Crystal & Space group & Functional & μ$_{orb}$ of the most magnetic atom (r2SCAN) [μ_B] \\
\hline
BMnW & Pnma & r²SCAN with spin-orbit coupling in second variation & 0.061 \\
FeO$_{3}$Rh & R3c & r²SCAN with spin-orbit coupling in second variation & 0.017 \\
perovskite F$_{3}$MnRb & - & r²SCAN with spin-orbit coupling in second variation & 0.000 \\
FeMn$_{2}$Sb$_{2}$ & Ibam & r²SCAN with spin-orbit coupling in second variation & 0.022 \\
AgCa$_{3}$O$_{6}$Ru & R$\bar{3}$c & r²SCAN with spin-orbit coupling in second variation & -0.014 \\
Cr$_{3}$I$_{4}$Li$_{3}$S$_{4}$ & R3m & r²SCAN with spin-orbit coupling in second variation & 0.001 \\
AcGeMn & I4$_{1}$md & r²SCAN with spin-orbit coupling in second variation & -0.009 \\
Co$_{2}$HRhTa & P4/mmm & r²SCAN with spin-orbit coupling in second variation & 0.026 \\
Br$_{6}$Rb$_{2}$Re & Fm$\bar{3}$m & r²SCAN with spin-orbit coupling in second variation & -0.096 \\
cubic double perovskite MnO$_{6}$Sr$_{2}$Te & - & r²SCAN with spin-orbit coupling in second variation & 0.000 \\
C1b MnNiSb & - & r²SCAN with spin-orbit coupling in second variation & 0.017 \\
Cd$_{2}$CrO$_{6}$Os & R3 & r²SCAN with spin-orbit coupling in second variation & -0.032 \\
Co$_{2}$FeIr$_{2}$ & R$\bar{3}$m & r²SCAN with spin-orbit coupling in second variation & 0.087 \\
CrIrLaO$_{6}$ & P312 & r²SCAN with spin-orbit coupling in second variation & -0.085 \\
FeOsCl8 & P2 & r²SCAN with spin-orbit coupling in second variation & 0.030 \\
RbBiFe2O5 & P4/mmm & r²SCAN with spin-orbit coupling in second variation & 0.016 \\
AuCrF$_{6}$K$_{2}$ & I4/mmm & r²SCAN with spin-orbit coupling in second variation & -0.032 \\
Cs2FeAuF6 & Fm-3m & r²SCAN with spin-orbit coupling in second variation & -0.002 \\
Bi$_{2}$MnSr$_{2}$ & P$\bar{6}$m2 & r²SCAN with spin-orbit coupling in second variation & 0.032 \\
Cl$_{3}$TlV & P6$_{3}$/mmc & r²SCAN with spin-orbit coupling in second variation & -0.023 \\
Mn$_{4}$PbSb$_{3}$ & P$\bar{6}$m2 & r²SCAN with spin-orbit coupling in second variation & 0.018 \\